Task: estimate the HSE06-D3(BJ) on r²SCAN+rVV10 geometries result for a BP–MoSSe bilayer in AbA Ca stacking, with BP on the S face of MoSSe (Se-Mo-S from the bottom) (stacking written from the bottom layer up, anion sites capitalized, lattice mismatch fully accommodated by strain) (remark: not checked against measurements; sensitive to the layer spacing, which this method didn't relax).
Answer: energy vs. the AbA Bc stacking 48.33 meV per unit cell